Simulation summary

wurtzite ZnO, Li substitutional on Zn (Li_Zn), charge state -1 by hybrid DFT (HSE06) -> interatomic separation r(Li-O) for the 4 O atoms closest to Li 1.99 Å, harmonic lithium–oxygen stretch constant for the 4 closest oxygen atoms 1.1 eV/Å²
amorphous multicomponent oxide with In, Ga and Zn cations in a mole ratio of 1:1:2, O atom (bonded to 2 Ga and 1 Zn at 1.84 to 1.92 Å), melt-quench model no. 2, without defects by DFT (r2SCAN) (remark: such values missed their lab check; a learned potential made the glass) -> nuclear quadrupole coupling constant C_Q of ¹⁷O 3.66 MHz, ηQ 0.89
gaseous Al(CH3CH(CH3)O)I2 by PBE0-D3(BJ) -> molecular dipole 1.52 D, HOMO energy (E_HOMO) -7.75 eV, computed ε_LUMO − ε_HOMO 6.35 eV, ZPE 264.1 kJ/mol, molar entropy in the standard state at 298 K 446 J/(mol K)
gas-phase dissociative ionization e⁻ + ZnEt2(thf) → ZnEt2⁺ + THF + 2 e⁻, thf: tetrahydrofuran by ωB97M-V//ωB97X-D3(BJ) (remark: not checked against measurements) -> Eth (thermochemical, 0 K) 8.54 eV
amorphous In-Ga-O with In:Ga = 1:1, In atom (neighbours O at 2.07, 2.13, 2.14 and 2.26 Å; nearest metal Ga at 2.93 Å; 1.91 Å from the defect) at an O vacancy (charge +1; the missing O was bonded to 2 In and 1 Ga; nearest metals Ga at 1.7 Å, In at 1.9 Å, In at 2.7 Å, Ga at 3.1 Å and Ga at 3.3 Å) by DFT (r2SCAN) (remark: not checked against measurements; a learned potential made the glass; this method's Ga and In couplings were 30 to 70% too small in two measured radicals; the isotropic part lacks core polarization; this form is never the stable one in HSE06) -> isotropic hyperfine parameter a for In-115 1575 MHz, weakest principal hyperfine coupling to the indium-115 nucleus 1515 MHz, second-strongest principal hyperfine coupling to the indium-115 nucleus 1515 MHz, ¹¹⁵In hyperfine coupling tensor principal component (largest in magnitude) 1696 MHz
amorphous In-Ga-O with In:Ga = 1:5, Ga atom (bonded to 4 O; to 5 O without the defect; 3.90 Å from the defect) at interstitial H (charge -1; as H on metal; nearest metals Ga at 1.7 Å, In at 2.3 Å, Ga at 2.5 Å, In at 2.8 Å and In at 3.1 Å) by LAK on r2SCAN geometries (remark: such values missed their lab check; a learned potential made the glass; usually not the lowest form at this charge) -> quadrupole interaction constant C_Q of the ⁷¹Ga nucleus -27.9 MHz
wz-GaN:Ca,Ge with 25% Ca and 25% Ge as percentages of all cation sites, σ = 0, monodomain, single SQS configuration, Ga₂₄Ca₁₂Ge₁₂N₄₈ by r2SCAN+rVV10 (remark: not checked against measurements) -> elastic modulus C11 233 GPa, elastic modulus C12 117 GPa, elastic modulus C13 103 GPa, elastic modulus C33 240 GPa, elastic modulus C44 68 GPa
RhAl (#221), O at a vacancy trap on the Rh sublattice, O coordination: 4 Al + 1 Rh by DFT (r2SCAN) -> ħω_min of the three O normal modes (frozen host) 37 meV, energy quantum of the second-highest of the three localised oxygen vibrations with the host held fixed 37 meV, highest of the three localised-mode energies of oxygen (frozen host) 55 meV
SiC (#216), substitutional B on the C site at the (111) intrinsic stacking fault, charge state -1 by DFT (r2SCAN) (remark: not checked against measurements) -> dopant segregation energy at the site closest to the fault plane, taken from the side of the polar fault with the lower dopant energy, negative values meaning segregation is favored 0.068 eV, dopant segregation energy at the most favorable site near the fault, taken from the side of the polar fault with the lower dopant energy, negative values meaning segregation is favored -0.034 eV
substrate-free HfO₂ film with a thickness of 12 cation layers, cut parallel to the (011) plane of the polar Pca21 crystal, spontaneous polarization along c, (1×2) supercell, 1 O²⁻/74 Å² shifted from the − face to the + face by r2SCAN+rVV10 (remark: not checked against measurements) -> layer-resolved ECoN, cation layer 7 from the positive (P+) polar surface 6.8, layer-resolved ECoN, cation layer 8 from the positive (P+) polar surface 6.8, layer-resolved ECoN, cation layer 9 from the positive (P+) polar surface 6.8, layer-resolved ECoN, cation layer 10 from the positive (P+) polar surface 6.6, layer-resolved ECoN, cation layer 11 from the positive (P+) polar surface 6.4, layer-resolved ECoN, cation layer 12 from the positive (P+) polar surface 5.0
single Cr atom on free-standing 1H-MoS₂ monolayer with a double O_S substitution at one S column, at the top of the penetration barrier by r2SCAN+rVV10 (remark: the path crosses beside the opening) -> atom-to-midplane distance of the sheet 0.60 Å, Cr Bader charge 0.89 e, μ_Cr (Hirshfeld) 0.35 Bohr magnetons, net spin moment 0 Bohr magnetons, d_min(Cr–S) 2.15 Å, d_min(Cr–Mo) 2.19 Å
amorphous Ta2O5 between TiN(001) electrodes with 5.2 more O per nm², Ta atom (bonded to 5 O at 1.83 to 2.18 Å; 3.3 Å into the amorphous Ta2O5 from the electrode's outer plane) in a stack by LAK ΔSCF on r2SCAN geometries (remark: atoms' shifts narrowly missed their lab check; one small model of the interface; a final state screened by an electron from the metal, up to 1 eV under the poorly screened one; the shift's zero is unsure by a few tenths of an eV) -> Ta 4f binding energy shift relative to the average in amorphous Ta₂O₅ at 3 to 5.5 Å from the metal -0.18 eV